Simulation summary

amorphous HfO2 surface bearing 6.7 OH groups per nm², reaction Mo(NMe2)4 → Mo(NMe2)3* + NMe2* (Mo(NMe2)4 = tetrakis(dimethylamido)molybdenum), at a gas pressure of 10 Pa, in a 1.19 nm² simulation cell by transition-state theory on optB88-vdW//r2SCAN+rVV10 (remark: r2SCAN+rVV10 missed its lab check on sticking probabilities; a lower path may exist; a spin crossing wasn't calculated; a structure isn't fully relaxed; crowded by its periodic images; one patch of a glass that a learned potential made; other bonds change too; the path was followed in a higher electronic state; with estimated vibrations) -> log10 of the rate constant from the adsorbed state in s⁻¹ at 250 °C 1.0
Mo(110)-(2×1)-O (0.5 ML, threefold hollow sites), reaction Ru(tmm)(CO)3 → RuC6H6O2* + CO* (Ru(tmm)(CO)3 = tricarbonyl(trimethylenemethane)ruthenium), at a gas pressure of 10 Pa, in a 1.12 nm² simulation cell by transition-state theory on optB88-vdW//r2SCAN+rVV10 (remark: r2SCAN+rVV10 missed its lab check on sticking probabilities; a lower, reacted state exists; with estimated vibrations) -> log10 of the rate constant from the adsorbed state in s⁻¹ at 250 °C 10.6